Simulation summary

## ordered Ge1.5Si1.5N4 (space group R3), neutral Ge interstitial, relative to the pure elements, supercell of 28 atoms
DFT (PBEsol) results
defect formation enthalpy ΔHf: 8.11 eV

## Co3Al8 (space group C2/m), neutral Co vacancy (next to 11 Al and 1 Co), Co-rich case, periodic cell with 33 atoms
DFT (LDA) results
defect formation enthalpy ΔHf: 2.13 eV

## ordered CdS0.5Se0.5 (space group P3m1), neutral Cd vacancy (site 3 of 6), relative to the pure elements, supercell of 36 atoms
DFT (PBEsol) results
defect formation enthalpy ΔHf: 3.44 eV

## Si, neutral Cu in an interstitial position, relative to the pure elements, supercell of 32 atoms
WC results
remark: doubtful: it includes the strain energy of another functional's geometry
defect formation enthalpy ΔHf: 1.40 eV

## monoclinic NaOH, neutral H interstitial, relative to the pure elements, supercell of 24 atoms
MACE-MPA-0+D3(BJ) (machine-learned potential) results
defect formation enthalpy ΔHf: 1.69 eV

## CoSi2 (space group R-3m), neutral Si interstitial, biaxially strained by -2.25% in the (111) plane, supercell of 24 atoms, silicon-rich
revPBE results
remark: doubtful: it includes the strain energy of another functional's geometry
defect formation enthalpy ΔHf: 3.17 eV

## ScInO3 (space group R-3), neutral Sc vacancy, 40-atom cell, from the pure elements
revTPSS results
remark: doubtful: it includes the strain energy of another functional's geometry
defect formation enthalpy ΔHf: 13.58 eV

## Ga4Al4As3Sb5 (space group P1), neutral Ga vacancy (site 2 of 4), 32-atom cell, from the pure elements
r2SCAN+rVV10 results
defect formation enthalpy ΔHf: 2.68 eV

## HfSn3S8 (space group R-3m), neutral S vacancy (next to 1 Hf and 2 Sn), relative to the pure elements, supercell of 24 atoms
DFT (PBE) results
defect formation enthalpy ΔHf: 1.12 eV

## ordered Hf0.2Ti0.8N (space group R-3m), neutral Ti vacancy (site 1 of 2), relative to the pure elements, supercell of 40 atoms
DFT (PBEsol) results
defect formation enthalpy ΔHf: 3.97 eV

## ordered In0.25Ga0.75S (space group P3m1), neutral S vacancy (site 4 of 4), relative to the pure elements, supercell of 32 atoms
r2SCAN+D3(BJ) results
defect formation enthalpy ΔHf: 3.57 eV

## In3P2As (space group P3m1), neutral In vacancy (next to 3 As and 1 P), relative to the pure elements, supercell of 24 atoms
DFT (PBE) results
remark: doubtful: it includes the strain energy of another functional's geometry
defect formation enthalpy ΔHf: 2.24 eV

## ordered Na0.5Li1.5S (space group Fd-3m), neutral O in an interstitial position, relative to the pure elements, supercell of 24 atoms
optB88-vdW results
remark: doubtful: it includes the strain energy of another functional's geometry
defect formation enthalpy ΔHf: -0.21 eV

## Au (space group Fm-3m), neutral Au vacancy, 27-atom cell, from the pure elements
DFT (PBE) results
remark: doubtful: it includes the strain energy of another functional's geometry
defect formation enthalpy ΔHf: 0.38 eV
experiment: Au (Fm-3m): vacancy formation energy 0.94 eV (monovacancy formation enthalpy, quenching)

## FeIrMn2 (space group Fm-3m), neutral antisite Ir on the Mn sublattice, relative to the pure elements, supercell of 32 atoms
PET-OMat-S (machine-learned potential) results
defect formation enthalpy ΔHf: 0.78 eV

## CSi5 (space group P-6m2), neutral C vacancy, C-rich case, periodic cell with 36 atoms
DFT (r2SCAN) results
remark: doubtful: a label or description may not fit the structure that was computed
defect formation enthalpy ΔHf: -0.14 eV

## B3N2P (space group P3m1), neutral P vacancy, relative to the pure elements, supercell of 24 atoms
optB86b-vdW results
remark: doubtful: it includes the strain energy of another functional's geometry
defect formation enthalpy ΔHf: 2.16 eV

## InAlAsSb (space group Pmm2), neutral In vacancy, relative to the pure elements, supercell of 32 atoms
PET-OMat-S (machine-learned potential) results
defect formation enthalpy ΔHf: 2.25 eV

## RhPt2 (space group P-3m1), neutral Rh vacancy, in-plane biaxial strain of +1.5%, (0001) orientation (pseudocubic {111}), 27-atom simulation cell, Rh-rich growth conditions
DFT (PBE) results
defect formation enthalpy ΔHf: 1.30 eV

## ordered W0.5Mo0.5Si2 (space group C2/m), neutral Mo vacancy, relative to the pure elements, supercell of 36 atoms
DFT (PBE) results
remark: doubtful: it includes the strain energy of another functional's geometry
defect formation enthalpy ΔHf: 3.64 eV

## SnCdSeTe (space group R3m), neutral Te vacancy, relative to the pure elements, supercell of 28 atoms
DFT (PBEsol) results
defect formation enthalpy ΔHf: 1.65 eV

## Ti2ZrSSe5 (space group P3m1), neutral S vacancy, 36-atom cell, from the pure elements
DFT (LDA) results
remark: doubtful: it includes the strain energy of another functional's geometry
defect formation enthalpy ΔHf: 3.88 eV

## In5GaN6 (space group P3m1), neutral N vacancy (site 6 of 6), relative to the pure elements, supercell of 36 atoms
MACE-MPA-0 (machine-learned potential) results
defect formation enthalpy ΔHf: 1.14 eV

## CaFCl (space group P63/mmc), neutral Ca vacancy, relative to the pure elements, supercell of 24 atoms
RPBE results
remark: doubtful: it includes the strain energy of another functional's geometry
defect formation enthalpy ΔHf: 10.48 eV

## HgTaO3 (space group Pm-3m), neutral Ta vacancy, relative to the pure elements, supercell of 40 atoms
MACE-MPA-0 (machine-learned potential) results
defect formation enthalpy ΔHf: 8.26 eV

## ordered Ta0.25Nb0.75C (space group P-6m2), neutral B in an interstitial position, relative to the pure elements, supercell of 32 atoms
DFT (PBEsol) results
defect formation enthalpy ΔHf: 2.15 eV

## Mo3C2P (space group R32), neutral C vacancy, relative to the pure elements, supercell of 24 atoms
DFT (PBE) results
defect formation enthalpy ΔHf: 1.71 eV

## Cu3PS4 (space group Pmn21), neutral Cu vacancy (site 1 of 2), relative to the pure elements, supercell of 32 atoms
TPSS results
remark: doubtful: it includes the strain energy of another functional's geometry
defect formation enthalpy ΔHf: 0.20 eV

## AlN (space group F-43m), neutral N interstitial, 54-atom cell, Al-rich
PBE+D4 results
remark: doubtful: it includes the strain energy of another functional's geometry
defect formation enthalpy ΔHf: 7.69 eV

## SnSi2C3 (space group P3m1), neutral Sn vacancy, relative to the pure elements, supercell of 24 atoms
MACE-MPA-0+D3(BJ) (machine-learned potential) results
defect formation enthalpy ΔHf: 3.52 eV

## cubic Na2S, neutral S vacancy, Na-rich case, periodic cell with 48 atoms
DFT (PBE) results
defect formation enthalpy ΔHf: 0.81 eV

## willemite-II Si3N4 (space group I-43d), neutral H in an interstitial position, N-rich case, periodic cell with 28 atoms
DFT (PBEsol) results
defect formation enthalpy ΔHf: 2.90 eV